Compound & Case & Functional & Remark & Isotropic ¹¹⁵In hyperfine coupling [MHz] & Principal ¹¹⁵In hyperfine value (smallest in size) [MHz] & Principal ¹¹⁵In hyperfine value (middle in size) [MHz] & Principal ¹¹⁵In hyperfine value (largest in size) [MHz] \\
\hline
low-density a-InGaZnO$_{4}$ model with ρ = 5.24 g·cm⁻³ & In atom (neighbours O at 2.14, 2.15, 2.18, 2.33 and 2.54 Å; nearest metal Zn at 2.99 Å; 2.01 Å from the defect) with the most spin in its sphere at an O vacancy (charge +1; the missing O was bonded to 2 In and 1 Zn; nearest metals In at 2.0 Å, In at 2.0 Å, Zn at 2.2 Å, Zn at 3.1 Å and Ga at 3.1 Å) & LAK on r²SCAN geometries & not checked against measurements; a learned potential made the glass; the isotropic part lacks core polarization; this form is never the stable one in HSE06 & 3139 & 3071 & 3074 & 3273 \\